{"compound": "ordered GeS1.5Se0.5", "space_group": "P3m1, #156", "method": "SevenNet-l3i5+D3(BJ) (machine-learned potential)", "elastic tensor component C44 [GPa]": 6.89}
{"compound": "ordered GaSe0.5S0.5", "system": "freestanding sheet, biaxial in-plane strain ε = -1%", "method": "PET-OMAD-S (machine-learned potential)", "energy difference ΔE with respect to the unstrained lattice [meV atom⁻¹]": 1.762, "average in-plane stress σ2D (+ tensile, − compressive) [N/m]": -1.000}
{"compound": "ordered ScVGe0.5Si0.5", "space_group": "P4mm, #99", "method": "DFT (PBE)", "density of states within about 0.2 eV of the Fermi energy [states/eV per atom]": 0.890, "spin polarization near the Fermi level [%]": 6.17, "highest spin magnetic moment among all atomic sites [μ_B]": 0.175}
{"compound": "BP", "space_group": "F-43m, #216", "system": "in the unit cell of BAs", "method": "DFT (PBE)", "Poisson's ratio (Voigt–Reuss–Hill average)": -0.018, "speed of sound (longitudinal, polycrystalline) [km s⁻¹]": 9.701, "aggregate shear-wave velocity VS [km s⁻¹]": 6.921, "Debye temperature from elastic constants [K]": 925.9, "lab value": "unstrained BP (F-43m): Poisson's ratio 0.19, Debye temperature 985 K"}
{"compound": "InBN2", "space_group": "R3m, #160", "system": "pressure: 2 GPa", "method": "HSE06@PBE", "calculated band gap Eg [eV]": 1.83}
{"compound": "gallium vanadium nitride (Ga3V3N8)", "space_group": "Pm, #6", "method": "PET-OMat-S (machine-learned potential)", "formation energy from the elements [eV atom⁻¹]": -0.47}
{"compound": "hafnium niobium tungsten carbide (HfNb3WC5)", "space_group": "R3m, #160", "system": "-0.5% biaxial strain parallel to (0001)", "method": "DFT (PBEsol)", "mean atomic volume [A^3/atom]": 11.0}
{"compound": "titanium vanadium germanide (TiVGe4)", "space_group": "F222, #22", "system": "ε_[010] = +1%, uniaxial", "method": "DFT (PBEsol)", "density of states within about 0.2 eV of the Fermi energy [states/eV per atom]": 0.453, "energy difference ΔE with respect to the unstrained lattice [meV atom⁻¹]": 1.063, "tension-positive uniaxial stress [GPa]": 2.415}